Calculated properties

180° (100) domain wall of tetragonal BaTiO₃, with a and b clamped to SrTiO3; LDA on r2SCAN+rVV10 geometries (remark: not checked against measurements; may not be converged with the cell's length); ΔE‡ for a one-step displacement of the whole domain wall, per wall area 94.2 mJ/m²
bare (0001) face of ruthenium, reaction MoO2Cl2 → MoO2Cl2* (between the inhibitors) at a full inhibitor layer of butanethiol (bound by BuSH → C4H9S* + ½ H2; 5.7 per nm²), less one molecule per cell,, 10 Pa gas pressure, 1.57 nm² cell; transition-state theory on r2SCAN+rVV10 (remark: not checked against measurements; from a constrained structure, not a true saddle; the adsorbed precursor is ionized, so this holds only at about one per cell; the top may be a constrained point on the way into the layer; with estimated vibrations); base-10 logarithm of the per-site net rate in s⁻¹ at 250 °C, assuming no competing reactions 3.1; base-10 logarithm of the per-site net rate in s⁻¹ at 400 °C, assuming no competing reactions 2.3; base-10 logarithm of the per-site net rate in s⁻¹ at 550 °C, assuming no competing reactions 1.9
B4 ZnO, vacancy on the Zn sublattice paired with a Mg-for-Zn substitution, charge +1, spin 3/2, about Cs symmetry, nucleus: Zn with 4 O at 1.94 to 2.00 Å, 2.0 Å from the atom with the most spin, mean of 2 alike, the lower in isotropic coupling's size of 2 such; hybrid DFT (HSE06) (remark: the isotropic part lacks core polarization); ⁶⁷Zn Fermi contact parameter a -6.29 MHz; Zn-67 anisotropic HFCC A_dip (A∥ = A_iso + 2A_dip) -0.61 MHz
the aqueous cleavage of the Si-Si bond of Si(SiH3)(OH)F-SiH3 (a cluster model of silicon) by water, 3 further explicit waters, in pure water, associative path; ωB97M-V/SMD//B3LYP-D4 (remark: this method missed its lab check; the change with temperature is unreliable); Gibbs energy of activation at 80 °C taken as the largest increase from the reactants or any preceding minimum 89.7 kJ mol⁻¹; log10 of the Eyring rate constant per bond (s⁻¹) in pure water at 80 °C -0.4; Gibbs energy of activation at 160 °C taken as the largest increase from the reactants or any preceding minimum 103.4 kJ mol⁻¹; log10 of the Eyring rate constant per bond (s⁻¹) in pure water at 160 °C 0.5
gas-phase dissociative ionization e⁻ + SiMe3Br → SiMe3⁺ + Br + 2 e⁻; B2GP-PLYP-D3(BJ)//ωB97X-D3(BJ) (remark: not checked against measurements); E_th (thermochemical, 0 K) 10.45 eV
monoclinic HfO2 in P21/c, N on O's site, charge +2, at a 3-fold site of O, C1 symmetry; PBEsol at r2SCAN's lattice; N–O bond length at the defect 1.392 Å
amorphous Ga-Zn-O with Ga:Zn = 1:1, O atom (bonded to 2 Ga and 1 Zn at 1.84 to 1.89 Å), quenched structure 1, no defects; LAK on r2SCAN geometries (remark: such values missed their lab check; a learned potential made the glass); ¹⁷O NMR quadrupolar coupling parameter C_Q 5.41 MHz
SiF(CH₃)₃/Mo(110) adsorption system; optB88-vdW//rev-vdW-DF2 (remark: the same calculation in rev-vdW-DF2 missed its lab check on binding energies); harmonic free energy of adsorption at 10 Pa and 200 °C 0.52 eV; harmonic free energy of adsorption at 10 Pa and 300 °C 0.75 eV; harmonic free energy of adsorption at 10 Pa and 400 °C 0.98 eV
AlH₃I* dissociation to AlH₃* + I* at the (111) surface of copper; RPBE//rev-vdW-DF2 (remark: this method puts whole depositions too far uphill; a bond is so stretched that an adsorbate may be little more than its pieces); reaction energy with each species adsorbed separately -0.10 eV
gaseous C5F7 (SMILES F[C]1C(F)=C(F)C(F)(F)C1(F)F); ωB97M-V//ωB97X-D3(BJ) (remark: not checked against measurements); electron affinity (adiabatic) 2.31 eV
(benzene)(1,3-cyclohexadiene)ruthenium adsorbed on amorphous Si3N4 with 4.3 NH2 and 4.3 NH per nm², undissociated, 0.86 molecules/nm²; r2SCAN+rVV10 (remark: one small patch, and a learned potential made the glass; the surface is metastable, as it has a lower form); shortest non-bonded adsorbate Ru to surface H distance 2.98 Å; largest change in d(Ru–C) from the free to the adsorbed molecule 0.032 Å
reaction Hdmap* → dmap* + H* on Ni-terminated δ-Ni2Si(100) (axes b < a < c), Hdmap: 1-dimethylamino-2-propanol, dmap: 1-dimethylamino-2-propoxide; RPBE//rev-vdW-DF2; forward activation barrier from the adsorbed reactant 0.91 eV; apparent activation energy relative to the gas-phase reactant 0.50 eV
N occupying the oxygen site in a-InGaZnO₄, E_F = E_CBM, chemical potentials from ½N₂ and ½O₂, O site with bonds of 1.97 Å to Zn, 2.01 Å to Ga, and 2.11 and 2.54 Å to In before substitution; hybrid DFT (HSE06) (remark: a learned potential made the glass; not checked against measurements, and a related check on crystals missed; a single hole may be bound too weakly; one site in one model); defect formation energy, q = 0 4.82 eV
HfO₂ (polar orthorhombic, Pca2_1) co-doped with Y on 12.5% and Si on 6.25% of cation sites, with charge-compensating vacancies on 3.12% of the O sublattice, zero external stress, random alloy modelled by one Hf₂₆Y₄Si₂O₆₂ SQS; r2SCAN+rVV10 (remark: not checked against measurements; the polar phase is strongly distorted); cell parameter a 5.259 Å; unit-cell parameter b 5.058 Å; c-axis lattice parameter 5.093 Å
gaseous ZrCpCl, name: chloro(cyclopentadienyl)zirconium; ωB97M-V//ωB97X-D3(BJ); multiplicity of the electronic ground state 3
RuCpEt(CO)2 adsorbed on bare β-Mo2N(001), coverage 0.69 per nm², intact; rev-vdW-DF2 (remark: the same calculation in r2SCAN+rVV10 missed its lab check; partly dissociated, with a bond stretched by over 18%; the surface is metastable, as it has a lower form); adsorption energy E_ads (negative = exothermic) -3.10 eV
Zn(OH)(H₂O)₂-OZn(OH)(H₂O)₂ (solvent: water), before any attack on the bond shown by the dash, its lowest tautomer has a proton moved; B3LYP-D4/C-PCM; d(Zn–O) for the bond to the leaving group 2.000 Å
zinc blende ZnS in F-43m, vacancy on the Zn sublattice paired with a vacancy on the Zn sublattice, lowest-energy configuration for each charge state; hybrid DFT (HSE06) (remark: not checked against measurements); change in defect formation energy at -1.5% volumetric strain under hydrostatic deformation, charge state -2, Fermi level at the VBM -75 meV; change in defect formation energy at +1.5% volumetric strain under hydrostatic deformation, charge state -2, Fermi level at the VBM 43 meV; ΔE_f at -2% biaxial strain in the (001) plane, lowest-energy defect orientation, q = -2, E_F = E_VBM -352 meV; ΔE_f at +2% biaxial strain in the (001) plane, lowest-energy defect orientation, q = -2, E_F = E_VBM -226 meV; E_form(ε = -1%) − E_form(ε = 0), uniaxial σ ∥ [110], q = -2, E_F = E_V, lowest-energy orientation -168 meV; E_form(ε = +1%) − E_form(ε = 0), uniaxial σ ∥ [110], q = -2, E_F = E_V, lowest-energy orientation -60 meV
the aqueous cleavage of the In-O bond of In(OH)2(H2O)-OIn(OH)2(H2O) (a cluster model of In2O3) by acid hydrolysis with H3O⁺, 3 further explicit waters, etchant at 1 mol/L, hydrolysis; PBE0-D3(BJ)/SMD//B3LYP-D4 (remark: this method missed its lab check; the change with temperature is unreliable; the metal has fewer neighbors than in many solids, so may react far more easily than its film; the metal may hold too few waters; ωB97M-V's barriers on metals are below measured ones; forms with a further bridge, which can be much lower, were left out); common logarithm of the transition-state theory (TST) rate per bond per second in 1 molar etchant at 80 °C 6.1; common logarithm of the transition-state theory (TST) rate per bond per second in 1 molar etchant at 160 °C 7.3
Ni(CH₄N₂S)(H₂O)₅²⁺ (aq), octahedral, triplet, ligand bound by 1 S; ligand, in any protonation state: thiourea; B3LYP-D4/C-PCM with no outer waters; d(Ni–S_ligand) 2.420 Å; minimum Ni–O(H2O) bond distance 2.095 Å; longest Ni–water bond distance 2.117 Å
gas-phase reaction Bi(NHMe)3 → Bi(NHMe)2 + NHMe; ωB97M(2)//PBE0-D3(BJ) (remark: not checked against measurements); bond dissociation enthalpy (BDE) at 298 K 221.5 kJ mol⁻¹
α-AlF₃(01-12) with one extra AlF₃ formula unit, reaction Al(C2H5)* + F* + C2H6(g) → Al(C2H5)2* + HF(g) at the added Al atom (originally bonded to 5 F), A = 1.92 nm² per surface cell; r2SCAN+rVV10 (remark: not checked against measurements; a state may be metastable); ligand uptake energy (negative = exothermic) 2.46 eV
bare Ru(0001) compared with β-Si₃N₄(0001) terminated by 6.0 OH and 6.0 NH groups per nm², initial uptake of bis(cyclopentadienyl)ruthenium with no inhibitor, precursor supplied at 10 Pa; transition-state theory on rev-vdW-DF2//r2SCAN+rVV10 (no better than guessing on published processes) (remark: this method missed its lab check on sticking probabilities; first steps on ideal surfaces, not a film's selectivity; the slab has a lower form; this approach missed its lab check on selectivity; uptake on Ru(0001) may be too high); log10 of the uptake rate on Ru(0001) over that on hydroxylated Si₃N₄ at 150 °C 22.5; log10 of the uptake rate on Ru(0001) over that on hydroxylated Si₃N₄ at 250 °C 18.0; log10 of the uptake rate on Ru(0001) over that on hydroxylated Si₃N₄ at 350 °C 14.9
amorphous mixed oxide of indium, gallium and zinc in the atomic proportions 1:1:2, Ga atom (bonded to 4 O; 3.85 Å from the defect) at an O vacancy (charge 0; the missing O was bonded to 1 In, 1 Ga and 2 Zn; nearest metals Zn at 1.6 Å, In at 1.9 Å, Zn at 2.3 Å, Ga at 2.5 Å and Zn at 3.2 Å); DFT (r2SCAN) (remark: not checked against measurements; a learned potential made the glass; it may ionize in a larger cell; includes a lasting rearrangement of the glass; with the core hole its sign may differ); initial-state Ga 1s core-level binding energy shift relative to the Ga average in the defect-free film -0.06 eV; initial-state contribution to the Ga 1s binding energy shift, referenced to the same atom with no defect present -0.37 eV
pair of neutral Ti and Zr atoms in vacuum, lowest state found, impact parameter b = 0, vs. E_cm; scalar-relativistic CCSD(T) (remark: not checked against measurements; less sure, as one determinant describes the pair poorly); r_min at 1 eV 1.699 Å; r_min at 3 eV 1.626 Å
otherwise H-passivated 4H-SiC(000-1) surface with bilayer-high steps, reaction SiHCl(g) → SiHCl* (addition to dangling bonds; the Si atom bridges the two sites) at two neighbouring atoms of a step's edge (bare Si and bare Si), lateral cell area of 2.62 nm²; r2SCAN+rVV10 (remark: a structure isn't fully relaxed; its electronic state is in doubt; one of the step's bonds has already formed); zero-point energy correction to the adsorption energy before reaction 0.10 eV
LiNbO3 in R3c, LiNbO3-type structure, in shear on (01-12) along [0-111], other stresses relaxed; DFT (r2SCAN); lowest Christoffel eigenvalue ρv² over all propagation directions at 15.8% shear strain 7.9 GPa
gas-phase reaction V(NtBu)(NH2)3 → V(NtBu)(NH2)2 + NH2; ωB97M-V//PBE0-D3(BJ) (remark: not checked against measurements; unsure, as CCSD(T) disagrees); bond dissociation enthalpy (BDE) at 298 K 294.8 kJ mol⁻¹; reaction Gibbs free energy at 298 K and 1 bar 242 kJ mol⁻¹; reaction Gibbs free energy at 500 K and 1 bar 206 kJ mol⁻¹; reaction Gibbs free energy at 700 K and 1 bar 171 kJ mol⁻¹
reaction Al(N(CH3)2)(acac)* → Al(N(CH3)2)* + acac* on Al-terminated θ-CuAl2(001), acac: acetylacetonate; harmonic transition-state theory on optB88-vdW//rev-vdW-DF2 (remark: the same calculation in rev-vdW-DF2 missed its lab check on barriers; the surface itself rearranges; DFT didn't follow the whole path); log10 of the reverse reaction rate per site in s⁻¹ at unit coverages and 300 °C 7.2
HF/H₃O⁺ pathway for Si–O cleavage of the SiO_xN_y model cluster SiF₃-OSi(NH₂)₃ in water, associative mechanism, 3 additional explicit waters, preformed etchant complex at 1 mol/L; r2SCAN-D4/SMD//B3LYP-D4 (remark: this method missed its lab check); relative Gibbs energy of the pre-reactive complex (25 °C, separated reactants as zero) -20.1 kJ mol⁻¹; relative Gibbs energy of TS1 (Si-F bond forming and H transfer, 25 °C, separated reactants taken as zero) -17.9 kJ mol⁻¹; Gibbs energy change from the separated reactants to the first intermediate (adduct) at 25 °C -63.7 kJ mol⁻¹; free energy of the second transition state (formation of the Si–O bond) relative to the isolated reactants at 25 °C -39.1 kJ mol⁻¹; G(INT2, adduct) − G(separated reactants) at 25 °C -72.4 kJ mol⁻¹; ΔG(separated reactants → adduct IM3) at 25 °C -47.0 kJ mol⁻¹
TiAl₃ in I4/mmm; optB86b-vdW on r2SCAN geometries; ΔH_f -0.4 eV atom⁻¹ [experiment: TiAl3 (DO22, I4/mmm): formation enthalpy -146.4 kJ/mol (298 K)]
amorphous In₂O₃, In atom (bonded to 5 O at 2.05 to 2.32 Å), quenched structure 2, no defects; HSE06 on r2SCAN geometries (remark: such values missed their lab check, which had only other elements; a learned potential made the glass; the sign means little, as η is near 1); indium-115 quadrupolar coupling C_Q 328 MHz